According to r²SCAN, H interstitial in an amorphous In-Zn mixed oxide (In:Zn = 5:1 by moles of metal) (174-atom sample no. 7) (remark: a learned potential made the glass; not checked against measurements; the RPA puts such levels lower in energy; the trap may ionise in a larger cell) has an energy separation E_C − E_T for the +1/-1 transition between the lowest-energy sites of the two charge states of -1.20 eV.
At the r²SCAN level, N on O's site in amorphous InGaZnO4 of low density (5.53 g/cm³) (at an O site originally bonded to Zn at 1.98 Å, In at 2.15 Å, In at 2.40 Å, In at 2.40 Å) (remark: a learned potential made the glass; not checked against measurements, and a related check on crystals missed; a single hole may be bound too weakly; one site in one model) shows a trap depth E_c − E_t (+1/0) of 0.14 eV, a trap depth E_c − E_t (0/-1) of 0.41 eV, a trap level E_t − E_v (+1/0) of 1.25 eV and a trap level E_t − E_v (0/-1) of 0.99 eV.
According to HSE06, a substitutional H on an O site in amorphous gallium zinc oxide (Ga/Zn = 1/2) (mean over 3 sites with 2 Ga + 1 Zn around the site) (remark: a learned potential made the glass; not checked against measurements; the RPA puts such levels lower in energy; some of its traps are shallow in r2SCAN, and may ionise in a larger cell) has an energy of the conduction band minimum relative to the (+1/-1) transition level, after any downhill hop at each charge of -0.52 eV.
According to HISS, interstitial oxygen in amorphous indium gallium zinc oxide (In:Ga:Zn = 1:2:1) (at a site where it rests at charge 0 as a peroxide ion, with O bonded to Zn at 2.04 Å, Zn at 2.04 Å, Zn at 2.05 Å, and O bonded to Ga at 2.01 Å, In at 2.20 Å) (remark: a learned potential made the glass; not checked against measurements, and a related check on crystals missed; one site in one model; includes a lasting rearrangement of the glass) has a trap depth E_c − E_t (0/-2) of 1.63 eV and a trap level E_t − E_v (0/-2) of 2.00 eV.